formula, space group, system, functional, remark, result
intermetallic NbNi2Zn, P4/mmm, -, r2SCAN, -, "density of states within about 0.2 eV of the Fermi energy 0.548 states/eV per atom; average vF 4.249 10⁵ m/s; intraband plasma frequency ωp (isotropic average) 5.386 eV; in-plane Drude plasma frequency 5.693 eV; c-axis Drude plasma frequency 4.710 eV; bulk resistivity × MFP, directional mean 9.350 10⁻¹⁶ Ω m²"
MgCdSi2As4, I-4, -, PBEsol, without LO-TO splitting, highest phonon wavenumber at q = 0 (without LO–TO splitting) 386 cm^-1
PdMn7, Fm-3m, -, LDA, "doubtful: the cells may be in different spin or electronic states, so their differences needn't come from the stated change", net magnetization 0.00 μB per atom
beryllium zinc telluride BeZnTe2, P-4m2, uniaxially strained by +1.6% along [110], HSE12s, -, calculated lowest direct band-gap energy E_dir 2.743 eV
Ti3C2N, I4/mmm, -, LDA, -, formation energy per atom -1.41 eV atom⁻¹
cadmium mercury telluride Cd2Hg3Te5, R3m, -, MACE-MPA-0 (machine-learned potential), without LO-TO splitting, highest phonon wavenumber at q = 0 (without LO–TO splitting) 143 cm^-1
intermetallic Y3PtNi2, P4/mmm, -, r2SCAN+rVV10, -, formation energy per atom -0.64 eV atom⁻¹
Rb2TeF4Br2, I4/mmm, -, MS2, -, cell volume per atom 28.2 Å3/atom
Ti2CAs, P63/mmc, -, SevenNet-l3i5 (machine-learned potential), doubtful: it relaxed to a cell whose proportions differ from the given one's by over 8%, formation energy per atom -0.98 eV atom⁻¹
rubidium mercury scandium fluoride RbHgScF6, P312, uniaxially strained by -2.4% along [11-20], r2SCAN, -, calculated electronic band gap 4.01 eV
HfV2C2, R-3m, -, HSE06, -, softest optical mode frequency at q = 0 (negative if unstable) 139.1 cm^-1
intermetallic RuCoNiAl3, P4mm, "biaxial ε∥ = -2%, (110) plane", PBEsol, -, softest optical mode frequency at q = 0 (negative if unstable) 136.5 cm^-1